Formula & Case & Method & Remark & Result \\
\hline
α-quartz SiO$_{2}$ & (H$_\text{i}$ + C$_\text{Si}$) complex, in its lowest form at each charge & r²SCAN & not checked against measurements & relaxation volume for q = +1, E$_{F}$ at the VBM -13.7 Å3; relaxation volume ΔV$_{rel}$ of the +1 charge state, Fermi energy at the conduction band edge 1.2 Å3; change in formation energy per unit tensile biaxial strain in the (001) plane for charge state +1 with the Fermi level at the valence band maximum 66 meV/%; dE_f/dε for uniaxial stress ∥ [100] (ε > 0 in tension, q = +1, E$_{F}$ = E$_{VBM}$, min. over orientations) -2 meV/%; max ∂E$_{form}$/∂ε for [100] uniaxial stress, tension positive, maximum taken over orientations, charge state q = +1, ε$_{F}$ = VBM 74 meV/% \\
amorphous phase of In-Ga-Zn-O with 1:1:4 cation stoichiometry & H atom (neighbours Zn at 1.73 Å (which has 4 O), Zn at 2.02 Å (5 O); nearest O at 2.45 and 2.50 Å) with the most spin in its sphere at interstitial H (charge 0; as H on metal; nearest metals Zn at 1.7 Å, Zn at 2.0 Å, Zn at 3.0 Å, Zn at 3.2 Å and In at 3.3 Å) & HSE06 on r2SCAN geometries & a learned potential made the glass; the structure isn't a minimum in HSE06; this form is never the stable one in HSE06 & ¹H isotropic hyperfine coupling constant 956 MHz; weakest principal hyperfine coupling to the hydrogen-1 nucleus 954 MHz; intermediate-magnitude principal value of the ¹H hyperfine tensor 955 MHz; ¹H A-tensor principal value (largest by absolute value) 958 MHz \\
polar orthorhombic (Pca21) ZrO$_{2}$ with Cr on 18.8% of the cation sites and compensating vacancies on 4.69% of the O sites & stress-free, one quasi-random Zr26Cr6O61 cell, single domain, axis 1 the long one and 3 along the polarization as counted from fluorite & r²SCAN & not checked against measurements; the polar phase is strongly distorted & elastic stiffness coefficient c44 (Voigt notation) 73 GPa; elastic stiffness coefficient c55 (Voigt notation) 40 GPa; elastic stiffness coefficient c66 (Voigt notation) 83 GPa \\
adsorbed CH$_{3}$NH$_{2}$ on Al-terminated Al$_{3}$Ta(110) & - & detailed balance with unit sticking on RPBE//rev-vdW-DF2 & the same calculation in rev-vdW-DF2 missed its lab check on binding energies & lg(k$_{des}$/s⁻¹) at T = 200 °C 10.9; lg(k$_{des}$/s⁻¹) at T = 300 °C 11.8; lg(k$_{des}$/s⁻¹) at T = 400 °C 12.4 \\